Within DFT-HSE06, Rb3Na2AgF9 (C2/m) is found to have a theoretical direct gap Eg^dir of 0.30 eV.

19H-silicon carbide was studied in DFT-r2SCAN, where its second-order elastic constant C11 equals 525 GPa, its second-order elastic constant C12 equals 109 GPa, its second-order elastic constant C13 equals 51.3 GPa, its second-order elastic constant C33 equals 575 GPa, its second-order elastic constant C44 equals 173 GPa and its second-order elastic constant C14 equals 8.7 GPa.

PbCu2SiS4 (P3221) was studied in r2SCAN shifted to the HSE06 gap, where its real part of the refractive index at 589 nm with the electric field perpendicular to c equals 2.93 and its refractive index nc at 589 nm equals 2.99.

TbSb2 (Cmce) was studied in r2SCAN+rVV10, where its density of states at the Fermi energy including spin-orbit interaction equals 0.24 per eV per atom.